Compound  Symmetry  System  Method  Remark  Magnetic moment [μ_B/atom]
PbSnCo2Mn2Zr2  P-4m2, tetragonal  superlattice with a 1 + 1 repeat  TM  not the ground state; doubtful: the cells may be in different spin or electronic states, so their differences needn't come from the stated change  1.02
BiEr2Se  R-3m, rhombohedral  -  HISS  -  1.53
Sn4MnOs  I422, tetragonal  -  r2SCAN meta-GGA  -  0.50
CdCoNd2Mg  P4/mmm, tetragonal  -  r2SCAN meta-GGA  doubtful: the cell isn't fully relaxed  1.36
Ni2VHfGe2  Pmm2, orthorhombic  superlattice with a 2 + 2 repeat  DFT (PBEsol)  -  0.04
europium hydride chloride  P4/nmm, tetragonal  -  HSE06 hybrid DFT  -  2.33
Ni2MnNb  I4/mmm, tetragonal  -  WC  -  0.60
GaNi4FeMnSi  P4/mmm, tetragonal  superlattice with a 1 + 1 repeat  mBEEF  -  1.09